First-principles data

Q: What does r2SCAN molecular dynamics give for the recoil ejection of RuCl from the surface of initially clean Ru(0001) with 1.3 Cl atoms added per nm² (kick along the outward normal to the group fragment of 1 Ru and 1 Cl as a whole with ligands that it shared with its neighbours, which has 9 Ru-Ru and 2 Cl-Ru bonds to the surface and whose Ru lies 1.95 Å below the highest atom, 0.76 nm² cell at 0 K, one trajectory after a recoil of 8.844 eV)?
A: The rise of the fragment of 1 Ru and 1 Cl (at 15.64 fs) is 0.54 Å, the rise of the fragment of 1 Ru and 1 Cl (at 32.31 fs) is 1.06 Å, the rise of the fragment of 1 Ru and 1 Cl (at 50.37 fs) is 1.56 Å, the rise of the fragment of 1 Ru and 1 Cl (at 71.49 fs) is 2.07 Å, the rise of the fragment of 1 Ru and 1 Cl (at 94.24 fs) is 2.52 Å and the rise of the fragment of 1 Ru and 1 Cl (at 124.44 fs) is 3.00 Å.

Task: estimate the r2SCAN+rVV10 result for an O atom (bonded to H and C, and to Hf of the surface; donating an H bond to O) of intact adsorbed HCOOH on bare m-HfO2(001) surface (surface concentration Γ = 0.95 nm⁻²) (remark: the surface is metastable, as it has a lower form; at best metastable, as a reacted form is lower; a bond of the surface opens).
Answer: d_O-H 0.98 Å, d_O-C 1.47 Å, d(O–Hf_surf) 2.28 Å, donated H-bond length (H···O) 2.18 Å and height h above the top non-H atom of the adsorbate-free slab 0.7 Å

Task: estimate the DFT-HSE06 result for S on C's site next to interstitial H in C (space group Fd-3m) (in its lowest form at each charge).
Answer: (0/−1) level relative to the valence band maximum 5.28 eV, pressure coefficient of the (0/-1) transition level relative to the valence band maximum 6 meV/GPa and ∂(E_CBM − ε(0/-1))/∂P 0 meV/GPa

Q: What does PBEsol on HSE06 geometries give for interstitial Ir in β-Si3N4 (space group P63/m) (charge +2, spin 1/2, about Ci symmetry)?
A: The total net spin on iridium atoms is 0.67 electrons, the total net spin on nitrogen atoms is 0.32 electrons and the total net spin on silicon atoms is 0.01 electrons.